First-principles data

Compound & System & Functional & Remark & Result \\
\hline
a-HfO$_2$ with a surface OH coverage of 6.7 per nm² & MoCl5 adsorbed on a full inhibitor layer of 3-hexyne (bound by hexyne + H* → C6H11*; 2.5 per nm²), 1.19 nm² cell & transition-state theory on optB88-vdW//r2SCAN+rVV10 & not checked against measurements; one patch of a glass that a learned potential made; the adsorbed precursor is ionized, so this holds only at about one per cell; with estimated vibrations & Arrhenius activation energy for molecular desorption (400 °C) 0.86 eV; log10(k$_{des}$/s⁻¹) for molecular desorption at 250 °C 8.2; log10(k$_{des}$/s⁻¹) for molecular desorption at 400 °C 10.1; log10(k$_{des}$/s⁻¹) for molecular desorption at 550 °C 11.3 \\
the reaction CCO* → C2* + O* on Ru(0001) precovered with 13.8 O per nm² & 1.02 nm² cell & optB88-vdW//rev-vdW-DF2 & not checked against measurements & reaction energy relative to isolated adsorbed species, without coadsorbate interactions 3.71 eV \\
amorphous InGaZnO4 (cooled at 270 K/ps) & metal with the most spin at interstitial H (charge 0; with a neutral H atom or a hole on O) & LAK on r2SCAN geometries & a learned potential made the glass; the isotropic part lacks core polarization; such forms are almost never the stable ones; some sites aren't minima in HSE06; most sites ionize in HSE06 & isotropic ⁶⁷Zn hyperfine coupling (mean over 8 sites where that is Zn) -33.0 MHz; isotropic ⁶⁷Zn hyperfine coupling (lowest of 8 sites where that is Zn) -63.0 MHz; isotropic ⁶⁷Zn hyperfine coupling (highest of 8 sites where that is Zn) 0.0 MHz; scatter (1σ) of the isotropic ⁶⁷Zn hyperfine coupling (over 8 sites where that is Zn) 26 MHz \\
non-polar orthorhombic (Pbcn) ZrO2 with Mo on 12.5% of the cation sites and compensating vacancies on 6.25% of the cation sites & stress-free, one quasi-random Zr26Mo4O64 cell & r2SCAN+rVV10 & - & unit-cell volume per cation site 34.67 Å³ \\
Cu on W's site in amorphous Ru46W28N26 & mean over sites & RPBE on r2SCAN geometries & not checked against measurements; a learned potential made the glass; only 2 sites gave a value & E$_{sub}$ with μ_Cu and μ_W set to the bulk elements 1.30 eV \\
In2O3 (Ia-3) with Ge on 6.25% of the In sites (1.9×10²¹ cm⁻³) & periodic array of neutral dopants, site beside 6 O, at the undoped r2SCAN lattice, site symmetry -3, no spin-orbit coupling & r2SCAN & the same calculation in HSE06 missed its lab check; another form is close in energy, and other methods may prefer it & calculated band-gap change ΔE$_g$ for jellium electron doping of the pure host to the same carrier concentration -0.041 eV; optical gap widening in a charged cell of the undoped host with as many extra electrons and a uniform positive background 1.685 eV; optical effective mass of the undoped host with the same number of electrons added in a jellium background 0.462 m_e; unscreened plasma frequency of the undoped host with the same number of electrons in a jellium background 2.39 eV \\
amorphous SiO2 with one OH group to six Si (modelled as Si36O75H6) & one CO2 molecule, at one cell's lowest site, centred 2.77 Å from the nearest atom of the undisturbed glass, closest contact O to H 2.69 Å & PBE0-D3(BJ) on r2SCAN+rVV10 geometries & not checked against measurements; the glass is a bond-switching model & incorporation energy relative to the isolated gas species (negative if bound) -0.36 eV \\
Si$_2$H$_6$* → 2 SiH$_3$* on Cl-precovered Rh(111) (6.0 Cl/nm²) & 1.01 nm² cell & harmonic transition-state theory on rev-vdW-DF2 & this method missed its lab check on clean surfaces' barriers; the path may rise further; only an estimate, as no saddle converged; further bonds break past the saddle & log10 of the reactive sticking coefficient at 300 °C, neglecting site blocking by the layer -0.6 \\